Calculations on silicon substituting for gallium adjacent to manganese substituting for gallium in alpha-GaN (spin-5/2 center with charge 0, near-Cs symmetry) with r²SCAN on HSE06 geometries yield a total net spin on gallium atoms of 0.12 electrons, a total net spin on manganese atoms of 4.49 electrons, a total net spin on nitrogen atoms of 0.38 electrons and a total net spin on silicon atoms of 0.01 electrons. With LAK on r²SCAN geometries, we obtain for an In atom (bonded to 5 O; to 6 O without the defect; 2.60 Å from the defect) at an O vacancy with one H 3.4 Å away (charge -1; as H on metal; the missing O was bonded to 2 In, 1 Ga and 1 Zn; the metals nearest to the vacant site are In at 1.5 Å, In at 1.8 Å, In at 2.6 Å, In at 2.8 Å and Ga at 3.4 Å) in amorphous In-Ga-Zn oxide (In:Ga:Zn = 2:3:1) (remark: such values missed their lab check, which had only other elements; a learned potential made the glass; metals trap two of the electrons, and in HSE06 such forms are almost never as stable as charge +1) a C_Q(¹¹⁵In) of 168 MHz. Calculations on an ordered monolayer of the amine C12H27N (R-NH2 → RNH2*, R = dodecyl) on bare TiO2(110) in the rutile structure (packing density 2.61 molecules/nm², 1 per supercell) with BEEF-vdW on rev-vdW-DF2 geometries (remark: this kind of calculation missed its lab check; sensitive to the slab's thickness; such changes were mostly too negative) yield a work function shift ΔΦ on coating (vacuum-level step, excluding band bending) of -1.84 eV. With r²SCAN+rVV10, we obtain for the band of the antisymmetric N-C stretch of CH3 bonded to N (mixed with the rock of CH3 bonded to N; 2 modes per cell) at the reacting site after the step N-H* + HfCp(NMe2)3 → N-Hf(C5H5)(NMe2)2* + HNMe2 on β-Si3N4(0001) surface terminated with 6.0 NH2 and 6.0 NH per nm² (in-plane cell area of 1.5 nm²) (remark: not checked against measurements; the product may have lower forms) an infrared intensity per cell for polarization perpendicular to the surface of 23 km/mol. Calculations on calcium substituting for magnesium in MgAl2O4 spinel (Fd-3m) with DD-RSH-CAM (remark: a further charge may be stable) yield a most positive stable charge state of 1 e and a q_min (lowest stable charge state) of 0.00 e. Calculations on cadmium substituting for tin in rutile SnO2 (P42/mnm) (N↑ − N↓ equivalent to 1 μB at q = -1 and 0 μB at q = -2) with r²SCAN + one-dimensional multiphonon theory with HSE06 coupling (remark: from an extrapolated curve; other routes probably dominate; depends on where the coupling is taken; such values missed their lab check badly, and real capture can be far faster) yield a direct multiphonon hole capture cross-section at room temperature, charge state -2 of 8e-20 cm². Calculations on Rh in solid solution in cobalt silicide CoSi2 (Fm-3m) (element-rich limits at μ_i = μ_i(pure element) or where a vacancy formation energy reaches zero, other compounds neglected) with PBEsol on r²SCAN geometries (remark: not checked against measurements) yield an activation energy for interstitial diffusion at equilibrium under Co-rich conditions, referenced to the most stable site of 2.62 eV and an activation energy for interstitial diffusion at equilibrium under Si-rich conditions, referenced to the most stable site of 3.41 eV. Calculations on C2H2 on Al/Co-terminated CoAl(110) with 4.4 preadsorbed AlCl per nm² (in-plane cell area 0.91 nm²) with rev-vdW-DF2 yield a net Bader charge of the adsorbate of -1.26 e, a ΔΦ_ads of -0.25 eV and a maximum harmonic vibrational wavenumber of the adsorbate of 2975 cm⁻¹.